First-principles data

Q: What does r²SCAN-D4//PBE0-D3(BJ) give for the gas-phase reaction Rh(EtCp)(chd) → Rh(chd) + EtCp (chd: 1,3-cyclohexadiene) (remark: not checked against measurements; a structure keeps a stray imaginary mode)?
A: The bond dissociation enthalpy (BDE) at 298 K is 438.0 kJ/mol.

Q: What does harmonic transition-state theory on RPBE//rev-vdW-DF2 give for Ti(NH2)F* → Ti(NH2)* + F* on N/Ti-terminated TiN(100)?
A: The log10 of the forward rate constant in s⁻¹ at 200 °C is -2.9, the log10 of the forward rate constant in s⁻¹ at 300 °C is 0.1, the log10 of the forward rate constant in s⁻¹ at 400 °C is 2.2 and the 300 °C reverse rate constant per site at unit coverages, log10(k/s⁻¹) is 12.6.